First-principles data

Q: What does GGA-PBEsol give for Zr5Si4 (#166) (+0.75% biaxial strain in the (0001) plane) (remark: doubtful)?
A: The strain energy is 0.614 meV/atom.

Task: estimate the N12 result for cesium lead bromide (CsPbBr3) (#63) (+2% uniaxial strain along [100]).
Answer: strain energy 0.902 meV/atom and σ_uniaxial (tensile > 0) 0.430 GPa

Q: What does MACE-MPA-0 (machine-learned potential) give for Ba3NiRu2Ir3As6 (#22) (+1.2% biaxial strain in the (100) plane)?
A: The strain energy is 2.622 meV/atom and the avg. in-plane stress (+ = tension) is 1.579 GPa.

Task: estimate the r2SCAN+D3(BJ) result for C2H2N4O12 (P21/c) (+2.4% biaxial strain in the (010) plane).
Answer: strain energy 0.683 meV/atom and avg. in-plane stress (+ = tension) 0.370 GPa

Q: What does r2SCAN+D3(BJ) give for MgSn5O6 (#99) (-2% biaxial strain in the (001) plane)?
A: The strain energy is 9.187 meV/atom and the avg. in-plane stress (+ = tension) is -4.171 GPa.

Task: estimate the HSE result for CuAl8 (#139) (+2% biaxial strain in the (001) plane) (remark: doubtful).
Answer: strain energy 7.771 meV/atom

Task: estimate the PET-MAD-S 1.6 (machine-learned potential) result for CaCuZn2Se4 (#121) (+1.2% uniaxial strain along [110]).
Answer: strain energy 0.309 meV/atom and σ_uniaxial (tensile > 0) 0.354 GPa

Q: What does MACE-MPA-0 (machine-learned potential) give for KAg3CdC6N6 (#149) (+1.5% biaxial strain in the (0001) plane, other dimensions held) (remark: doubtful: it relaxed to a cell whose proportions differ from the given one's by over 8%)?
A: The strain energy is 1.212 meV/atom and the avg. in-plane stress (+ = tension) is 0.577 GPa.